Calculated properties

* NaLiSi4N6 [Cm, #8]: PBEsol directionally averaged hole effective mass (harmonic mean) 2.362 m_e, Hill shear modulus 116.8 GPa, VRH-averaged elastic modulus E 286.4 GPa, highest Γ-point phonon frequency of the simulation cell 1132 cm⁻¹, mixing energy relative to NaSi2N3 and LiSi2N3 in the Cmc21 structure 12.29 meV/atom, VRH Poisson's ratio 0.226
* Zn2Al3 [Immm, #71]: optB88-vdW calculated band gap 0.0 eV
* Ni2Al3In3 [P2/m, #10]: LDA density of states within about 0.4 eV of the Fermi energy 0.406 states/eV per atom
* 2H-SnS2 [P-3m1, #164], ultrathin sheet, number of layers: 2: revPBE+D3(BJ) (remark: doubtful: differences from other cells or methods may come from unequal k-meshes, smearings or other settings) directionally averaged hole effective mass (harmonic mean) 1.074 m_e
* ZrSnTe4 [P2/m], sheet, 2 layers: RPBE vacuum work function 4.9 eV
* (111) cubic CdF2 surface, thickness t = 15.8 Å: PBEsol electron affinity (EA) 5.4 eV [measured: CdF2 (fluorite, Fm-3m): electron affinity 4 eV (single crystal, photoemission yield)]
* (100) V2RuCoGe2 surface [Pmn2_1, #31], thickness t = 9.4 Å: LDA vacuum work function 4.7 eV
* BiSbGa2Te6 [Pm, #6], ultrathin sheet, 1L nanosheet: HSE06@PBE (remark: doubtful) IP 5.0 eV
* (010) HfRuTiN3 surface [Imm2, #44], thickness t = 8.3 Å: rev-vdW-DF2 IP 3.9 eV
* CaScPt4 [F-43m], neutral Pt-on-Sc antisite, 24-atom cell: PBEsol average outward displacement of the defect's nearest neighbors -0.022 Å, max. displacement of host atoms 0.183 Å
* W2Mo2Te7Se, ultrathin sheet: MS2 density of states within about 0.4 eV of the Fermi energy 0.222 states/eV per atom
* RuAg [R-3m, #166]: AM05 calculated band gap 0.0 eV
* (001) Ni surface, thickness t = 5.3 Å: PBE density of states within about 0.2 eV of the Fermi energy 1.674 states/eV per atom, spin polarization around the Fermi energy -78.26 %, largest on-site spin moment 0.745 μ_B
* Hf3TiCN3 [R3m, #160], B_N (site 1 of 3), 8.33% B substitution: BLYP density of states within about 0.4 eV of the Fermi energy 0.296 states/eV per atom
* SnZnSe2 [R3m, #160], ultrathin sheet, 1L nanosheet: HSE03 (remark: doubtful) electron affinity (EA) 4.9 eV
* Hg2SSe [P3m1], (11-20) surface, 4.3 Å film: PBE IP 5.5 eV